{"compound": "YAuAgIn", "space_group": "F-43m", "system": "(110) surface, 4.9 Å film", "method": "PET-OMAD-S (machine-learned potential)", "surface energy [J/m2]": 1.02}
{"compound": "ZnHg2Cd2Te5(100)", "space_group": "I-4m2", "system": "4.5 Å slab", "method": "r2SCAN+D3(BJ)-ATM", "remark": "doubtful: it includes the strain energy of another functional's geometry", "surface energy [J/m2]": 0.27}
{"compound": "NbGdO4(010)", "space_group": "C2/c", "system": "11.0 Å slab", "method": "DFT-PBEsol", "surface energy [J/m2]": 1.22}
{"compound": "Pt2IrNb3(101)", "space_group": "P4/mmm", "system": "5.5 Å slab", "method": "DFT-HSE06", "remark": "doubtful: it includes the strain energy of another functional's geometry", "surface energy [J/m2]": 2.73}
{"compound": "MoW6(100)", "space_group": "I4/mmm", "system": "4.7 Å slab", "method": "DFT-HSE06", "remark": "doubtful: it includes the strain energy of another functional's geometry", "surface energy [J/m2]": 4.51}
{"compound": "AgW(110)", "space_group": "Cmme", "system": "10.3 Å slab", "method": "r2SCAN+D3(BJ)-ATM", "remark": "doubtful: it includes the strain energy of another functional's geometry", "surface energy [J/m2]": 2.25}
{"compound": "TaNbMnB4", "space_group": "Imm2", "system": "(010) surface, 6.4 Å film", "method": "DFT-PBEsol", "surface energy [J/m2]": 3.82}
{"compound": "PtIr2(010)", "space_group": "Cmcm", "system": "11.6 Å slab", "method": "vdW-DF", "remark": "doubtful: it includes the strain energy of another functional's geometry", "surface energy [J/m2]": 2.13}
{"compound": "Y2IrGa3", "space_group": "P63/mmc", "system": "(10-10) surface, 4.7 Å film", "method": "DFT-HSE06", "remark": "doubtful: it includes the strain energy of another functional's geometry", "surface energy [J/m2]": 1.24}
{"compound": "RuB(11-20)", "space_group": "P-6m2", "system": "5.7 Å slab", "method": "SevenNet-0 (machine-learned potential)", "surface energy [J/m2]": 2.59}
{"compound": "RbInPo", "space_group": "Cmcm", "system": "(001) surface, 11.0 Å film", "method": "PET-MAD-S 1.6 (machine-learned potential)", "surface energy [J/m2]": 0.36}
{"compound": "InAl2B2As5", "space_group": "R3m", "system": "(11-20) surface, 7.6 Å film", "method": "PET-OMAD-S+D3(BJ) (machine-learned potential)", "surface energy [J/m2]": 0.74}
{"compound": "RuRh2", "space_group": "P-3m1", "system": "(11-20) surface, 6.7 Å film", "method": "optB86b-vdW", "remark": "doubtful: it includes the strain energy of another functional's geometry", "surface energy [J/m2]": 3.05}
{"compound": "AuAgK2S2(100)", "space_group": "C2/m", "system": "12.1 Å slab", "method": "DFT-HSE06", "surface energy [J/m2]": 0.18}
{"compound": "Sn2PdLa(100)", "space_group": "Cmcm", "system": "11.2 Å slab", "method": "r2SCAN+SOC", "remark": "doubtful: it includes the strain energy of another functional's geometry", "surface energy [J/m2]": 1.00}
{"compound": "CrMo8(110)", "space_group": "I4/mmm", "system": "13.1 Å slab", "method": "DFT-PBEsol", "surface energy [J/m2]": 3.09}
{"compound": "WTaGe(10-10)", "space_group": "P-62m", "system": "18.3 Å slab", "method": "r2SCAN+SOC", "remark": "doubtful: it includes the strain energy of another functional's geometry", "surface energy [J/m2]": 2.52}
{"compound": "Ca4Sr2Ba(11-20)", "space_group": "P3m1", "system": "10.0 Å slab", "method": "DFT-r2SCAN", "surface energy [J/m2]": 0.44}
{"compound": "Ta4W5", "space_group": "P-3m1", "system": "(10-10) surface, 15.7 Å film", "method": "DFT-HSE06", "remark": "doubtful: it includes the strain energy of another functional's geometry", "surface energy [J/m2]": 3.66}
{"compound": "ZnYMgCa(110)", "space_group": "P4mm", "system": "5.0 Å slab", "method": "PET-OMAD-S (machine-learned potential)", "surface energy [J/m2]": 0.75}
{"compound": "Ni3PtCo3(0001)", "space_group": "P63/m", "system": "4.1 Å slab", "method": "r2SCAN+rVV10", "remark": "doubtful: it includes the strain energy of another functional's geometry", "surface energy [J/m2]": 2.31}
{"compound": "Ba2Ir3O8", "space_group": "C2/m", "system": "(110) surface, 5.6 Å film", "method": "DFT-HSE06", "remark": "doubtful: it includes the strain energy of another functional's geometry", "surface energy [J/m2]": 0.72}
{"compound": "NiLa2(110)", "space_group": "C2/m", "system": "10.5 Å slab", "method": "DFT-HSE06", "remark": "doubtful: it includes the strain energy of another functional's geometry", "surface energy [J/m2]": 0.72}
{"compound": "Ga2Ag5Ba(010)", "space_group": "Immm", "system": "3.8 Å slab", "method": "DFT-r2SCAN", "surface energy [J/m2]": 0.82}